Computed values

GGA-PBE gives RhCoPt2 [No. 12] ([001] axis strained uniaxially by -1%) a magnetic moment per atom of 0.8 μB per atom.
DFT-LDA predicts that NbReS2Se2 [No. 156] has a magnetic moment per atom of 0.0 μB per atom.
rSCAN gives Pb2BiVO6 [No. 123] (remark: not the ground state) a magnetic moment per atom of 0.1 μB per atom.
DFT-LDA predicts that WVS2Te2 [P3m1] has a magnetic moment per atom of 0.1 μB per atom.